Simulation summary

BaPd₂Sb₂ (barium palladium antimonide) [I4/mmm] by HSE06 hybrid DFT -> density of states within about 0.2 eV of the Fermi energy 0.333 states/eV per atom